Calculated properties

## α-cristobalite SiO2(101) with 4.9 single silanols per nm², loss peak (mostly the O-H stretch of OH bonded to Ru and Si) in the infrared difference spectrum (after less before, reacting groups only, field normal to the surface, 20 cm-1 line width) of the step O-Ru(C5H5)* + HCOOH → O-Ru(O2CH)* + CpH (earlier: RuCp2 binds at O-H and loses Cp as CpH), 1.6 nm² cell
r²SCAN+rVV10 results
remark: not checked against measurements; the product may have lower forms
infrared intensity lost (per cell, as that of one line of the same height): 5.5 km/mol

## NH2/NH-terminated β-Si3N4(0001) (6.0 NH2 nm⁻², 6.0 NH nm⁻²), loss peak (mostly the N-H stretch of hydrogen-bonded NH2 bonded to Hf and Si) in the infrared difference spectrum (after less before, reacting groups only, field normal to the surface, 20 cm-1 line width) of the step N-H* + N-HfCl3* → (N)2HfCl2* + HCl (earlier: HfCl4 binds at N-H and loses Cl as HCl), cell area 1.5 nm²
r²SCAN+rVV10 results
remark: not checked against measurements; the product may have lower forms
infrared intensity lost (per cell, as that of one line of the same height): 30 km/mol